DFT results

RPBE on r²SCAN geometries run on Ru-site Be in amorphous Ru50Ta50, mean of the per-site values (remark: the same calculation in r2SCAN missed its lab check; a learned potential made the glass; only 2 sites gave a value; sites were chosen for an easy hop of the host's atom) finished: activation energy of the vacancy hop relative to Ru's own (barrier difference less binding) = 0.43 eV
PBEsol on r²SCAN geometries run on Ru-site Sn in amorphous Ru72B28, mean of the per-site values (remark: the same calculation in r2SCAN missed its lab check; a learned potential made the glass; some hops differ from the host atom's; only 1 site gave a value; sites were chosen for an easy hop of the host's atom) finished: activation energy of the vacancy hop relative to Ru's own (barrier difference less binding) = -1.54 eV